First-principles data

| formula | system | method | remark | segregation energy relative to a substitutional site in bulk Rh (negative = favorable segregation) [eV] |
|---|---|---|---|---|
| Ni at the Rh(111)/TiN(111) coincidence interface with N-terminated TiN | on the most strongly compressed Rh site, 1.00 nm²/solute, 16:13 matched surface cells, rotated 13.9°, TiN strained by -0.4%/-0.4% | r2SCAN meta-GGA | not checked against measurements; an idealized interface, with no sites tried inside the TiN | -0.35 |
| Zr at the fcc Rh Σ5 (310)[001] symmetric tilt GB | Rh substitutional site, 1.8 Å off the boundary plane, 1 solute/0.91 nm² | r2SCAN meta-GGA | this method missed its lab check | -0.05 |